Computed values

r²SCAN+rVV10 gives a bilayer of GaSe-type GaInS2 (S-Ga-In-S from the bottom) on PtSe2 in AbC CbbC stacking (sites labeled bottom to top, uppercase for anions and lowercase for cations, strained to the same lattice parameter) (remark: not checked against measurements) an energy relative to AbC AccA stacking of 80.70 meV per unit cell, a spacing of the atomic planes bounding the van der Waals gap of 3.859 angstrom and a change in electrostatic potential from the bottom vacuum to the top vacuum of -356.6 mV. DFT-HSE06 gives a Co<sub>Y</sub> center in bixbyite Y<sub>2</sub>O<sub>3</sub> (Y sublattice position coordinated by 6 O atoms, mean separation 2.28 Å, total spin magnetization 5 μB (charge state +3), 6 μB (charge state +2)) (remark: the same atoms are lower as another defect; may be a broken-symmetry spin state; the spin is unsure; such values missed their lab check) an effective mode energy in charge state +3, one-dimensional +3/+2 configuration coordinate of 31 meV, a structural relaxation energy of the q = +2 state from the atomic positions of the q = +3 state of 1.18 eV, an electron–phonon coupling strength (Huang–Rhys factor) in charge state +2, from the geometry of charge state +3 of 31 and an effective mode energy in charge state +2, one-dimensional +3/+2 configuration coordinate of 33 meV. DFT-HSE06 gives a Ti<sub>Zr</sub> center in monoclinic ZrO<sub>2</sub> (charge -1, spin 1/2, about C1 symmetry, nucleus: O with 2 Zr at 2.04 to 2.06 Å and 1 Ti at 2.06 Å, 2.06 Å from the atom with the most spin) a ¹⁷O A<sub>iso</sub> of 2.84 MHz, an A<sub>dip</sub>(¹⁷O) (A∥ = A<sub>iso</sub> + 2A_dip) of -1.10 MHz, a C<sub>Q</sub>(¹⁷O) of -0.58 MHz, a η<sub>EFG</sub> of 0.79, a Voronoi spin population of the atom of 0.000 electrons and an atomic p spin population ρ<sub>p</sub> (PAW sphere) of -0.006 electrons. rev-vdW-DF2 gives the reaction CH3OH* → CH3* + OH* on Mo(110) precovered with 2.3 acac per nm² (1.75 nm² cell, acac: acetylacetonate) (remark: not checked against measurements; the layer rearranges into a lower form than its reference; the layer has a lower arrangement that the search missed) a surface reaction energy ΔE, each adsorbate in its own cell of -1.70 eV. r²SCAN+rVV10 predicts that the reaction Ti(OiPr)3* + iPrOH(g) → Ti(OiPr)4* + H* (on O) at a top Ti atom (originally bonded to 5 O) on bare rutile TiO2(110) (1.15 nm² cell) (remark: not checked against measurements; a state may be metastable; crowded by its periodic images; sensitive to the slab's thickness) has a reaction energy of ligand uptake of -0.42 eV. LAK on r²SCAN geometries predicts that heavily doped InSb (F-43m) with 3.12% substitution of Sb by N ([N] = 4.5×10²⁰ cm⁻³) (neutral dopant repeated periodically, cell clamped at the dopant-free r2SCAN+rVV10 lattice, SO coupling ignored) (remark: not checked against measurements; the doped cell's gap is inverted; the doped cell is a semimetal) has an energy of the lowest split conduction-band-edge level in the doped crystal relative to the undoped edge of -0.585 eV, a CB-edge spectral weight in the lowest split level of 58 %, a shift of the second-lowest split CBM level upon doping of 0.428 eV and an unfolded spectral weight of the second-lowest component of the split conduction band minimum of 30 %. a mean-field microkinetic model on rev-vdW-DF2 (worse than guessing on published processes) gives iridium thermal ALD on the Ir(111) surface by alternating Ir(CH<sub>2</sub>CHCH<sub>2</sub>)(CO)<sub>3</sub> and H<sub>2</sub>O<sub>2</sub> pulses (doses: 10 Pa for 2 s then 100 Pa for 10 s, with 5 s purges) (remark: this model missed its lab check; the model has no sink for the precursor's carbon, so any that stays limits growth; rests on which adsorbates are assumed to crowd each other; the precursor may go on decomposing, so the real window may end far lower; the film may be impure; by-products leave only because the model's crowding weakens their binding; near this end, growth that counts as self-limited may still rise with the dose) a bottom of the ALD process temperature window, scan of 50–400 °C of 200 °C. G0W0@ωB97X-D3(BJ)//ωB97X-D3(BJ) gives gaseous RuCpMe(CO)2 (name: dicarbonyl(cyclopentadienyl)(methyl)ruthenium) (remark: not checked against measurements) a BE of occupied level 7 (levels counted from the highest, degeneracies grouped) of 13.2 eV, a BE of occupied level 8 (levels counted from the highest, degeneracies grouped) of 13.7 eV, a BE of occupied level 9 (levels counted from the highest, degeneracies grouped) of 14.2 eV, a BE of occupied level 10 (levels counted from the highest, degeneracies grouped) of 14.5 eV, a BE of occupied level 11 (levels counted from the highest, degeneracies grouped) of 15.2 eV and a BE of occupied level 12 (levels counted from the highest, degeneracies grouped) of 15.5 eV. PW6B95-D3(BJ)//ωB97X-D3(BJ) predicts that the gas-phase ligand exchange Rh(C2H4)2(acac) + AlCl3 → Rh(C2H4)2Cl + Al(acac)Cl2 (acac: acetylacetonate) (remark: not checked against measurements) has a 298 K enthalpy of the transition structure for elementary step 2 of 2 on the singlet PES relative to infinitely separated reactants of -142.5 kJ mol⁻¹. harmonic transition-state theory on optB88-vdW//rev-vdW-DF2 predicts that the reaction Zr(MeCp)* + H* → Zr* + MeCpH* on Si-terminated ZrSi2(021) (axes c < a < b) (MeCpH: 1-methylcyclopentadiene) (remark: the same calculation in rev-vdW-DF2 missed its lab check on barriers; the path's real top is probably higher; only an estimate, as no saddle converged) has a log10 k<sub>fwd</sub> (s⁻¹ per site, unit coverages) at 200 °C of -18.6, a log10 k<sub>fwd</sub> (s⁻¹ per site, unit coverages) at 300 °C of -12.9, a log10 k<sub>fwd</sub> (s⁻¹ per site, unit coverages) at 400 °C of -8.9 and a log10 of the reverse reaction rate per site in s⁻¹ at unit coverages and 300 °C of 6.9. r²SCAN on r²SCAN+rVV10 geometries gives a Cl atom (bonded to Al of the surface; one of 2 alike) of the adsorbed product of the step SiH2Cl* → SiH2* + Cl* (earlier: SiH2Cl2 dissociates at its bond to Cl) on Al(111) (clean surface) (coverage 0.91 × 10¹⁴ cm⁻²) (remark: the product may have lower forms) an atoms-in-molecules (AIM) charge on Cl in the ground state of -0.82 e, a Q<sub>Bader</sub> of Cl (final state, incl. core-hole charge) of -0.10 e, a number of electrons gained by the adsorbate on core-hole formation from Bader analysis, which overestimates the charge transfer of 0.42 and a range of initial-state Cl 2p3/2 core-level shifts among like atoms (max − min) of 0.12 eV. PBEsol on r²SCAN geometries gives the recoil ejection of O from the surface of chlorinated m-HfO<sub>2</sub>(-111) with 2.3 singly coordinated and 6.9 bridging Cl per nm² (oxygen at a depth of 3.14 Å from the slab's highest atom, attached through 4 O–Hf bonds, recoiling perpendicularly outward, 0 K, 1.31 nm² cell) (remark: not checked against measurements) an unrelaxed binding energy of O (cost of removal as a neutral atom, all atoms fixed) of 9.75 eV. LAK on r²SCAN geometries predicts that an O atom (bonded to 4 Ga; 3.96 Å from the defect) at interstitial H (charge +1; as a hydroxyl; nearest metals Ga at 2.3 Å, Ga at 2.5 Å, Ga at 2.6 Å, Ga at 2.7 Å and Ga at 2.9 Å) in In-Ga-O in the amorphous phase (In:Ga at. ratio 1:5) (remark: such values missed their lab check; a learned potential made the glass) has a ¹⁷O C_Q of -2.18 MHz. RPBE predicts that NiSi<sub>2</sub> (Fm-3m, #225) (fluorite structure, uniaxial tension along [100], all other stress components relaxed) (remark: past the first instability in r2SCAN) has a true stress at 55% elongation of 26.0 GPa, a true stress at 57.5% elongation of 26.3 GPa, a true stress at 60% elongation of 26.5 GPa, a true stress at 62.5% elongation of 26.6 GPa, a true stress at 65% elongation of 26.5 GPa and a true stress at 67.5% elongation of 26.3 GPa. rev-vdW-DF2 gives AlH<sub>2</sub>(CH<sub>2</sub>CHCH<sub>2</sub>) surface species on a Ni<sub>2</sub>Al<sub>3</sub>(10-11) slab with aluminum termination a length of the longest Al-H bond within the adsorbed species of 1.74 angstrom. rev-vdW-DF2 gives the SiH<sub>3</sub>Cl* → SiH<sub>3</sub>* + Cl* step on Si-terminated Mo<sub>3</sub>Si(110) at a PF<sub>3</sub> precoverage of 3.7 nm⁻² (surface cell area 1.35 nm²) (remark: not checked against measurements; the layer rearranges into a higher form than its reference, and a lower one may exist) a surface reaction energy ΔE, each adsorbate in its own cell of -0.03 eV. TASK gives P on Si's site with added H near the interface of nitrided SiO2 on the polar faces of 4H-SiC (0.7 Å into 4H-SiC from interface 1, Si face (0001) of 4H-SiC against nitrided SiO<sub>2</sub>) (remark: one site in one model; the same calculation in HSE06 missed its lab check) a thermodynamic charge-state transition energy (+2/0) measured from the valence band top of 4H-SiC of 0.45 eV. binary-encounter-Bethe (BEB) theory on G0W0 levels//ωB97X-D3(BJ) predicts that gaseous Pt(CO)3(SMe2) (name: tricarbonyl(dimethyl sulfide)platinum) (remark: not checked against measurements) has a total EI cross section (50 eV) of 24.6 Å², a total EI cross section (70 eV) of 26.3 Å², a total EI cross section (100 eV) of 25.9 Å², a total EI cross section (200 eV) of 21.0 Å², a total EI cross section (500 eV) of 12.6 Å² and a total EI cross section (1000 eV) of 7.70 Å². HISS gives a nearest-neighbor V<sub>Si</sub>–F<sub>i</sub> pair in 4H-SiC (at a hexagonal (h) Si lattice site, total spin moment 1 μB in the 0 charge state and 2 μB in the -1 charge state) (remark: the spin is unsure; may be a broken-symmetry spin state; this method missed its lab check) a (0/-) level relative to the valence band maximum of 2.34 eV and a (0/-) level's depth below the conduction band minimum of 1.34 eV. r²SCAN+rVV10//rev-vdW-DF2 predicts that adsorbed Al(C<sub>2</sub>H<sub>5</sub>)<sub>3</sub> splitting into adsorbed Al(C<sub>2</sub>H<sub>5</sub>)<sub>2</sub> and adsorbed C<sub>2</sub>H<sub>5</sub> on the Al-terminated (110) facet of Al<sub>3</sub>Ta, precovered with 2.9 N(CH<sub>3</sub>)<sub>2</sub> nm⁻² (surface cell area 1.4 nm²) (remark: the same calculation in rev-vdW-DF2 missed its lab check on clean surfaces' barriers; it may split as it lands; the layer rearranges into a higher form than its reference, and a lower one may exist) has an activation energy (E<sub>a</sub>) relative to the adsorbed reactant state of 0.04 eV. RPBE//rev-vdW-DF2 gives AlI<sub>3</sub>* dissociating to AlI<sub>2</sub>* + I* on Al/Ni-terminated NiAl(110) at 1.2 iPr-amd/nm² (1.64 nm² cell, iPr-amd: N,N'-diisopropylacetamidinate) (remark: no saddle was found on the path; the top lies below the separated reactants or products) a peak energy of the proposed reaction pathway with respect to the gaseous reactant of 0.17 eV. HSE06 ΔSCF on r²SCAN+rVV10 geometries gives a Hf atom (in C7H14HfN3; bonded to 3 N and 5 C, and to O of the surface) of the adsorbed product of the step O-Hf(C5H5)(NMe2)2* + N2H4 → O-Hf(C5H5)(NMe2)(NHNH2)* + HNMe2 (earlier: HfCp(NMe2)3 binds at O-H and loses NMe2 as HNMe2) on α-cristobalite SiO2(101) with 4.9 single silanols per nm² (coverage 0.61 per nm²) (remark: its lab check passed, but had no case like this; its calibration, in a metal, may not carry over; the product may have lower forms; less sure for a transition metal in a compound) a binding energy E<sub>b</sub> of the hafnium 4f7/2 level with respect to the vacuum level of the surface without adsorbates (calibrated to one measured line) of 21.61 eV. DFT-r2SCAN gives a nearest-neighbor N<sub>O</sub>–V<sub>O</sub> pair in B1 MgO (in the most stable geometry along its diffusion pathway) (remark: a rival form or path lies close; not checked against measurements) a relaxation volume for q = -1, E<sub>F</sub> at the VBM of 6.9 Å3 and a trace of the relaxation volume tensor for q = -1, E<sub>F</sub> at the CBM of -2.9 Å3. LC-ωPBE-D3(BJ)/SMD//B3LYP-D4 gives the reaction HBr + Al(OH)<sub>2</sub>(NH<sub>2</sub>)(H<sub>2</sub>O) → NH<sub>3</sub> + AlBr(OH)<sub>2</sub>(H<sub>2</sub>O) in aqueous solution (pure water as a continuum only, non-dissociated solutes at 1 mol/L) (remark: checked against only a few measurements) a Gibbs free energy of reaction at 25 °C of -8.8 kJ mol⁻¹.